Simulation summary

Q: What does r2SCAN give for an O atom (bonded to 1 In and 2 Ga; 3.98 Å from the defect) at an O vacancy holding two H (charge +2; as one H on metal and a hydroxyl; the missing O was bonded to 2 In and 2 Ga; nearest metals Ga at 1.8 Å, In at 2.0 Å, Ga at 2.4 Å, In at 2.6 Å and In at 3.7 Å) in amorphous InGaZnO₄ quenched at 270 K/ps (remark: not checked against measurements; a learned potential made the glass; without the cell's charged background, about 0.2 eV higher per unit of positive charge; with the core hole its sign may differ)?
A: The initial-state O 1s binding-energy shift (relative to its element's mean in the defect-free film) is 0.23 eV and the initial-state O 1s binding-energy shift (relative to the same atom without the defect) is 0.27 eV.

Q: What does r2SCAN give for an O atom (bonded to 1 In and 2 Ga; 2.23 Å from the defect) at an O vacancy (charge +2; the missing O was bonded to 3 In and 1 Ga; nearest metals Ga at 2.1 Å, In at 2.5 Å, In at 2.5 Å, In at 2.7 Å and In at 3.3 Å) in amorphous indium gallium zinc oxide with an atomic ratio of In:Ga:Zn = 3:1:1 (remark: not checked against measurements; a learned potential made the glass; without the cell's charged background, about 0.2 eV higher per unit of positive charge; with the core hole its sign may differ)?
A: The initial-state O 1s binding-energy shift (relative to its element's mean in the defect-free film) is 0.14 eV and the initial-state O 1s binding-energy shift (relative to the same atom without the defect) is -0.07 eV.

Task: estimate the r2SCAN result for an O atom (bonded to 2 In and 1 Ga; 3.87 Å from the defect) at an O vacancy holding one H (charge +1; as H on metal; the missing O was bonded to 1 In, 1 Ga and 2 Zn; nearest metals Ga at 1.7 Å, Zn at 2.1 Å, In at 2.5 Å, Zn at 2.8 Å and Zn at 3.5 Å) in amorphous In-Ga-Zn oxide (In:Ga:Zn = 4:2:3) (remark: not checked against measurements; a learned potential made the glass; without the cell's charged background, about 0.2 eV higher per unit of positive charge; with the core hole its sign may differ).
Answer: initial-state O 1s binding-energy shift (relative to its element's mean in the defect-free film) -0.42 eV and initial-state O 1s binding-energy shift (relative to the same atom without the defect) -0.23 eV